First-principles data

A neutral Rh interstitial in Ba8RhPtAg2 (P2/m) (24-atom cell) was studied in r²SCAN, where its density of states within about 0.4 eV of the Fermi energy equals 0.603 states/eV per atom.
Neutral interstitial oxygen (O_i) in tetragonal perovskite SrNbO3 (#140) (30-atom cell) was studied in r²SCAN, where its density of states within about 0.4 eV of the Fermi energy equals 0.231 states/eV per atom.